DFT results

[r²SCAN on r²SCAN+rVV10 geometries] hydroxylated monoclinic HfO2(-111), with 2.3 terminal OH and 2.3 bridging OH per nm², surface Hf atom (bonded to 6 O and H; 1.7 Å below the adsorbate-free surface's top heavy atom) beside intact adsorbed Hf(NEt2)4, coverage 0.57 per nm² (remark: at best metastable, as a reacted form is lower): ground-state Bader charge of Hf = 2.63 e
[DFT (r2SCAN)] Hf atom dissolved interstitially in amorphous TiB2, initially placed in the largest voids and relaxed, averaged over sites (remark: a learned potential made the glass): Bader charge of Hf at rest = 1.51 e, atoms-in-molecules (AIM) volume of Hf at its stable site = 13.1 Å³, magnetic moment of Hf at rest = 0 μ_B, nearest-neighbor distance of Hf in the relaxed structure = 2.34 Å